Pt segregated at the Σ9 (221)[11̄0] symmetric tilt grain boundary in bcc Mo, substituting on the most open Mo site, one solute atom per 0.89 nm²
functional: r2SCAN meta-GGA
remark: this method missed its lab check
E_seg relative to a substitutional site in bulk Mo (negative if bound): -0.74 eV